Within r2SCAN, KLi4Eu2Sb4 (#71) is found to have a crystallographic density D_x of 4.96 g/cm³, an energy relative to the most stable decomposition products of 27 meV/atom, a crystal binding energy relative to isolated atoms of 2.87 eV/atom and a D(E_F) of 0.56 per eV per atom. Within r2SCAN, AgIO3 (#198) is found to have a crystallographic density D_x of 5.75 g/cm³ and a crystal binding energy relative to isolated atoms of 2.82 eV/atom. In experiments on AgIO3 (orthorhombic, Pca21), the density is 5.89 g/cm³. PaIrSn (#216) was studied in r²SCAN+rVV10, where its crystallographic density D_x equals 12.68 g/cm³ and its crystal binding energy relative to isolated atoms equals 6.71 eV/atom. Pb2Bi4Sb2Te11 (#166) was studied in r2SCAN, where its crystallographic density D_x equals 7.13 g/cm³, its energy relative to the most stable decomposition products equals 5 meV/atom and its crystal binding energy relative to isolated atoms equals 2.64 eV/atom. UPt2GaSi (P4/nmm) was studied in PBEsol, where its crystallographic density D_x equals 13.97 g/cm³ and its D(E_F) equals 1.58 per eV per atom. Within r²SCAN+rVV10, Cs3Mo5S10F3 (#5) is found to have a crystallographic density D_x of 4.77 g/cm³ and a crystal binding energy relative to isolated atoms of 4.62 eV/atom. KCaBi (P4/nmm) was studied in optB86b-vdW, where its crystallographic density D_x equals 4.02 g/cm³ and its energy relative to the most stable decomposition products equals -47 meV/atom. Within r²SCAN+rVV10, UNpO2F4 (#26) is found to have a crystallographic density D_x of 10.08 g/cm³, an energy relative to the most stable decomposition products of 46 meV/atom and a crystal binding energy relative to isolated atoms of 6.40 eV/atom. Within PBE, CeNiSi2 (Cmcm) is found to have a crystallographic density D_x of 6.23 g/cm³, an energy relative to the most stable decomposition products of -46 meV/atom, a crystal binding energy relative to isolated atoms of 5.39 eV/atom and a D(E_F) of 1.00 per eV per atom. Experiment gives it a density of 6.12 g/cm³ (CeNiSi2 type, X-ray density, X-ray diffraction). hexagonal Sb2Te (#164) was studied in r²SCAN+D4, where its crystallographic density D_x equals 6.42 g/cm³, its energy relative to the most stable decomposition products equals 7 meV/atom and its D(E_F) equals 0.06 per eV per atom. Within r2SCAN, CaGaGe (#194) is found to have a crystallographic density D_x of 4.56 g/cm³, an energy relative to the most stable decomposition products of -22 meV/atom, a crystal binding energy relative to isolated atoms of 3.55 eV/atom and a D(E_F) of 0.24 per eV per atom. Within r2SCAN, Ti3VCo2B4 (#65) is found to have a crystallographic density D_x of 5.79 g/cm³, an energy relative to the most stable decomposition products of 31 meV/atom, a crystal binding energy relative to isolated atoms of 6.07 eV/atom and a D(E_F) of 0.40 per eV per atom. Cu2CdO4 (#12) was studied in r²SCAN+rVV10, where its crystallographic density D_x equals 6.37 g/cm³, its energy relative to the most stable decomposition products equals 137 meV/atom and its crystal binding energy relative to isolated atoms equals 3.78 eV/atom. Within r2SCAN, Mn2Ni4InSn (#141) is found to have a crystallographic density D_x of 8.80 g/cm³, an energy relative to the most stable decomposition products of 28 meV/atom, a crystal binding energy relative to isolated atoms of 4.07 eV/atom and a D(E_F) of 0.60 per eV per atom. KV(SO4)2 (#12) was studied in r2SCAN, where its crystallographic density D_x equals 2.83 g/cm³, its energy relative to the most stable decomposition products equals -47 meV/atom and its crystal binding energy relative to isolated atoms equals 4.76 eV/atom. Sr2HgPb (#225) was studied in r2SCAN, where its crystallographic density D_x equals 7.28 g/cm³, its energy relative to the most stable decomposition products equals -64 meV/atom and its crystal binding energy relative to isolated atoms equals 2.44 eV/atom.